crystal  case  method  remark  neutral HfF5 removal energy at frozen geometry [eV]
rearranged form of amorphous HfO2 with F, then modified (O replaced by 2 F: 3.3 per nm²)  recoil ejection of HfF5 from the surface, HfF5 (bridging ligands included) kicked normal to and out of the surface, 1 Hf-O, 1 Hf-F and 4 F-Hf bonds to the surface, Hf lying 2.21 Å below the top atom, 1.19 nm² lateral cell, 0 K  HSE06 on r²SCAN geometries  not checked against measurements; a learned potential made the glass  14.49